Computed values

Calculations on SnH3BrClF (Pnma) with r2SCAN+D3(BJ) yield a mass density of 2.867 g/cm^3, an average nearest-neighbor distance of 1.893 Å, a unit cell dimension a of 10.65 Å, a lattice parameter b of 7.041 Å, a lattice parameter c of 7.913 Å and an average distance from the Sn site to its 3 nearest neighbors of 1.694 Å. Calculations on Pb2AuPt (P-3m1) with HSE06 yield an electronic DOS in a window of about ±0.2 eV centered on the Fermi energy of 0.395 states/eV per atom and a mean carrier speed at the Fermi energy of 9.765 10⁵ m/s.